ordered MnS0.5Te0.5 in P2_1/m, -0.8% uniaxial strain along [001] / PBE (remark: doubtful) / electronic DOS in a window of about ±0.2 eV centered on the Fermi energy: 0.092 states/eV per atom
InBP2 in P3m1, +3% uniaxial strain along [0001], other dimensions held / r2SCAN / electronic DOS in a window of about ±0.2 eV centered on the Fermi energy: 0.079 states/eV per atom / E_strain: 13.23 meV per atom / σ_uniaxial (tensile > 0): 7.422 GPa
Ti2NbN3 in Immm, +1.5% biaxial strain in the (001) plane / PBEsol / electronic DOS in a window of about ±0.2 eV centered on the Fermi energy: 0.415 states/eV per atom / E_strain: 7.148 meV per atom / average of the two in-plane principal stresses (tension taken as positive): 8.435 GPa
NaInO in F-43m / PBEsol (remark: doubtful) / electronic DOS in a window of about ±0.2 eV centered on the Fermi energy: 0.143 states/eV per atom
CuGaSSe in P-6m2 / optB88-vdW / electronic DOS in a window of about ±0.2 eV centered on the Fermi energy: 0.419 states/eV per atom
ScZrGa2 in Pmmm, -2% biaxial strain in the (001) plane / r2SCAN / electronic DOS in a window of about ±0.2 eV centered on the Fermi energy: 0.745 states/eV per atom / Fermi velocity averaged over the Fermi surface: 3.781 10⁵ m/s
AuAg in P-6m2 / WC (remark: doubtful) / electronic DOS in a window of about ±0.2 eV centered on the Fermi energy: 0.292 states/eV per atom
HfTi3Si4 in Pm / SCAN / electronic DOS in a window of about ±0.2 eV centered on the Fermi energy: 0.270 states/eV per atom
PtCu in P4/mmm / PBE (remark: doubtful) / electronic DOS in a window of about ±0.2 eV centered on the Fermi energy: 0.876 states/eV per atom
TiCd in P4/nmm / r2SCAN / electronic DOS in a window of about ±0.2 eV centered on the Fermi energy: 0.576 states/eV per atom
KCuI3 in P6_3/mmc / PBE / electronic DOS in a window of about ±0.2 eV centered on the Fermi energy: 0.800 states/eV per atom
Ga5N4As in I-4m2 / PBE / electronic DOS in a window of about ±0.2 eV centered on the Fermi energy: 0.094 states/eV per atom